First-principles data

Q: What does vdW-DF-cx give for wolframite-type ScTaO4 (P2/c) (remark: doubtful: it includes the strain energy of another functional's geometry)?
A: The ΔH_f is -3.36 eV per atom.

Task: estimate the PET-OMAD-S (machine-learned potential) result for Ga4AlSb5 (I-4m2).
Answer: ΔH_f -0.12 eV per atom

Task: estimate the r2SCAN result for the (101) surface of U2BiN2 (I4/mmm) (11.0 Å film) (remark: doubtful: the smearing may have much effect on the result).
Answer: work function 2.74 eV

Q: What does PET-OMat-S (machine-learned potential) give for CsTl2NbSe4 (I-42m)?
A: The ΔH_f is -0.79 eV per atom.

Q: What does r²SCAN+rVV10 give for SrTi4O8 (R-3m)?
A: The average DOS within approximately ±0.4 eV of the Fermi level is 0.565 states/eV per atom.

Q: What does r2SCAN give for a SrCl4(100) slab (P-1) (10.2 Å thick layer)?
A: The E_vac − E_VBM is 7.62 eV.

Q: What does r²SCAN+rVV10 give for CrV2MoO6 (R3) (remark: not the ground state; doubtful)?
A: The maximum site-projected spin moment is 2.440 μ_B.

Task: estimate the vdW-DF-cx result for ZrGe (Cmcm).
Answer: calculated energy gap 0.00 eV
When ZrGe (Pnma) is measured, the band gap is 0 eV (metallic, no gap).

Task: estimate the PBEsol result for TaWMo2P4 (P3m1).
Answer: average DOS within approximately ±0.2 eV of the Fermi level 0.404 states/eV per atom, Hill shear modulus 142.2 GPa, VRH Young's modulus 355.4 GPa, elastic modulus C11 352.3 GPa, elastic modulus C12 133.7 GPa and elastic modulus C13 176.0 GPa

Task: estimate the r2SCAN result for Zr5BSn3 (P6_3/mcm).
Answer: unit cell dimension a 8.547 Å and c-axis length 5.831 Å

Task: estimate the HSEsol result for an In4GaP5(100) slab (I-4m2) (6.1 Å thick layer).
Answer: calculated minimum direct energy gap 1.463 eV
In experiments on bulk Ga0.2In0.8P (alloy, F-43m), the band gap is 1.54 eV (single crystal, 300 K, direct, absorption).

Q: What does r2SCAN give for a HfNi7As2(100) slab (I4/mmm) (3.7 Å thick layer)?
A: The work function is 4.39 eV.

Task: estimate the HSE06 result for a Ca4Al2N(110) slab (I4_1/amd) (8.5 Å thick layer) (remark: doubtful: it includes the strain energy of another functional's geometry).
Answer: surface formation energy 0.93 J/m^2

Q: What does HSE06 give for a LaFeSi2(001) slab (Cmcm) (6.0 Å thick layer)?
A: The average DOS within approximately ±0.2 eV of the Fermi level is 0.232 states/eV per atom, the spin polarisation of the electronic states near the Fermi level is 29.86 % and the maximum site-projected spin moment is 2.789 μ_B.

Q: What does PBEsol give for Zr3Sb4 (I4/mmm)?
A: The average DOS within approximately ±0.4 eV of the Fermi level is 0.524 states/eV per atom.

Task: estimate the mBEEF result for scandium(III) telluride (Sc2Te3) (Fddd) (remark: doubtful: it includes the strain energy of another functional's geometry).
Answer: ΔH_f -1.37 eV per atom

Q: What does PET-OMat-S (machine-learned potential) give for Hf4Cu11Ni (Cm)?
A: The polycrystalline shear wave velocity is 2.085 km/s and the Debye temperature from elastic constants is 289.1 K.

Q: What does r²SCAN+SOC give for the neutral platinum vacancy (VPt) in PtAu2 (I4/mmm) (27-atom simulation cell, Au-rich chemical potentials) (remark: doubtful: it includes the strain energy of another functional's geometry)?
A: The formation enthalpy is 0.66 eV.

Task: estimate the r²SCAN+rVV10 result for a neutral Al vacancy in InAlS2 (Pnma) (32-atom cell).
Answer: mean outward NN displacement Δr around the defect 0.009 Å and maximum host-atom displacement Δr_max 1.559 Å

Q: What does vdW-DF2 give for an IrPd8(001) slab (I4/mmm) (7.7 Å thick layer)?
A: The work function is 5.59 eV.

Task: estimate the TASK result for La2FeAlO6 (I4/m) (remark: not the ground state).
Answer: maximum site-projected spin moment 4.214 μ_B

Q: What does HSEsol give for a (010) slab of gallium(III) sulfide (Ga2S3) (Cm) (5.5 Å thick layer)?
A: The electron affinity is 4.04 eV.

Task: estimate the r2SCAN result for a Sr2Sn2Bi(110) slab (Cmmm) (13.1 Å thick layer).
Answer: work function 3.15 eV

Q: What does r²SCAN+D4 give for CaFAt (P4/nmm)?
A: The volume is 25.8 Å^3/atom.